According to HISS, an O vacancy with added N near the interface of HfO2/SiO2 on Si0.75Ge0.25(001) strained to Si (0.1 Å from SiO₂/Si₀.₇₅Ge₀.₂₅ interface 1 on the upper (001) face of Si₀.₇₅Ge₀.₂₅, within the amorphous SiO₂) (remark: one site in one model; not checked against measurements) has an E_pass (vs. N₂ molecules, E_F at Si₀.₇₅Ge₀.₂₅ midgap, exothermic if negative) of -0.67 eV and a ΔE_pass for NH₃ → 3/2 H₂ passivation (exothermic < 0), E_F at midgap of Si₀.₇₅Ge₀.₂₅ of 0.55 eV.